Computed values

[SevenNet-l3i5 (machine-learned potential)] MgZrPd2 [P4/mmm]: cell volume per atom = 18 A^3/atom
[LDA] AgGaCl4 [I-4] (remark: doubtful: it relaxed to a cell whose proportions differ from the given one's by over 8%): me* = 0.41 m0
[r2SCAN] tetragonal PtCuB2 [I-4m2, tetragonal], under 4.5 GPa (remark: without LO-TO splitting): highest optical phonon frequency at Γ = 992 cm-1
[LDA] tetragonal ZnMgSrN2 [I4mm, tetragonal]: enthalpy of formation = -0.6 eV/atom
[PBEsol] hexagonal ZnCaGe [P6_3/mmc, hexagonal] (remark: doubtful): bulk resistivity at room temperature = 68 μΩ cm
[PBEsol] β-Co2As2O7 [C2/m, monoclinic] (remark: doubtful: it relaxed to a cell whose proportions differ from the given one's by over 8%): calculated electronic band gap = 0.0 eV
[PBEsol] CaPdPtGa2 [I-4m2]: mean density of states in a window of roughly ±0.2 eV centred on EF = 0.447 states/eV per atom, Voigt–Reuss–Hill shear modulus = 33.53 GPa, E_Hill = 90.29 GPa, elastic stiffness c11 = 116.3 GPa, elastic stiffness c12 = 77.23 GPa, elastic stiffness c13 = 88.84 GPa
[r2SCAN] TaNb5As2P4 [Imm2], -3% biaxial strain in the (001) plane (remark: without LO-TO splitting): highest optical phonon frequency at Γ = 401 cm-1
[r2SCAN] rhombohedral InPdCuLa [R3m, rhombohedral], fixed LaPtPdIn cell: ρph(300 K) in the ab plane = 34.51 μΩ cm, phonon-limited resistivity along the c axis at 300 K = 134.7 μΩ cm, electron-phonon coupling parameter = 0.955, electronic mean free path at T = 300 K = 3.158 nm
[SevenNet-l3i5 (machine-learned potential)] tetragonal Cu2LiSbS4 [I-42m, tetragonal]: elastic stiffness c44 = 21.24 GPa, highest Γ-point phonon frequency of the simulation cell = 356.2 cm-1, enthalpy of mixing ΔH_mix from the I-42m end members Cu3SbS4 and Li3SbS4 = -2.924 meV atom⁻¹, VRH Poisson's ratio = 0.353, polycrystalline longitudinal sound velocity = 4.329 km s⁻¹, polycrystalline transverse sound velocity = 2.065 km s⁻¹
[r2SCAN] Ta3Nb5Au2 [Amm2]: mean density of states in a window of roughly ±0.4 eV centred on EF = 0.926 states/eV per atom, highest Γ-point phonon frequency of the simulation cell = 222.5 cm-1, enthalpy of mixing ΔH_mix from the Fmmm end members Ta4Au and Nb4Au = -3.171 meV atom⁻¹
[EAM (force field)] orthorhombic Al2Ti [Cmmm, orthorhombic], strained +2.25% in shear between [100] and [001]: E_strained − E_unstrained = 1.990 meV atom⁻¹, stress in shear = 1.706 GPa
[vdW-DF-cx] hexagonal GaAlCo3Sr [P6_3/mmc, hexagonal]: net magnetic moment μ = 0.3 μ_B/atom
[PBEsol] hexagonal AlPt2Y [P6_3/mmc, hexagonal]: mean density of states in a window of roughly ±0.2 eV centred on EF = 0.502 states/eV per atom, Voigt–Reuss–Hill shear modulus = 52.12 GPa, E_Hill = 139.3 GPa, elastic stiffness c11 = 218.8 GPa, elastic stiffness c12 = 133.6 GPa, elastic stiffness c13 = 96.85 GPa
[LDA] ZnSbP [I212121], on the lattice of ZnAsP (remark: without LO-TO splitting): highest optical phonon frequency at Γ = 396 cm-1
[r2SCAN0] tetragonal NbSrNO2 [I4cm, tetragonal]: cell volume per atom = 13 A^3/atom